Calculated properties

When the recoil ejection of H2O from the surface of HCl-modified (5.2 nm⁻²) reconstructed a-InGaZnO4 surface with OH (H2O launched outward along the normal with 1.122 eV, all its atoms at one velocity, no covalent anchoring, O sitting 1.08 Å lower than the highest atom, cell area 1.16 nm², 0 K, one run) is calculated with r2SCAN molecular dynamics (remark: may be off, as the trajectory didn't conserve energy well; a learned potential made the glass), the maximum restoring force on H2O is 0.69 eV/Å, the outward z-displacement of H2O at the point of maximum force is 0.44 Å, the angle between the H2O velocity and the surface normal at the moment of escape is 4 degrees, the lateral KE of the ejected H2O as it comes clear is 0.00 eV, the rotation-vibration kinetic energy of the H2O fragment as it breaks free of the surface is 0.01 eV and the substrate kinetic energy as H2O escapes from the surface is 0.16 eV.